First-principles data

hydroxylated monoclinic HfO2 (001) facet with 7.6 μ-OH groups per nm², Hf atom (bonded to 4 N, and to 2 O of the surface) of intact adsorbed Hf(NMe2)4, areal coverage of 0.95 per square nanometer by HSE06 ΔSCF on r2SCAN+rVV10 geometries (remark: its lab check passed, but had no case like this; at best metastable, as a reacted form is lower; less sure for a transition metal in a compound) => Hf 4f7/2 relative binding energy (substrate line set to zero) -0.54 eV